r2SCAN+SOC gives Nb5W3 [P4/mmm] a density of states within about 0.2 eV of the Fermi level of 0.839 states/eV per atom.
HSE06 predicts that the (010) surface of CdZnSeTe [Cc] (17.2 Å film) has a surface energy of 0.28 J/m².